r2SCAN meta-GGA run on Al (space group Fm-3m) finished: elastic stiffness constant C33 = 146 GPa, elastic stiffness constant C44 = 48.2 GPa, elastic stiffness constant C66 = 48.2 GPa; vs experiment: C44 28 GPa (fcc, single crystal, 298 K)
B3LYP run on molybdenum borocarbide (space group Cmcm) finished: elastic stiffness constant C33 = 586 GPa, elastic stiffness constant C44 = 163 GPa, elastic stiffness constant C66 = 176 GPa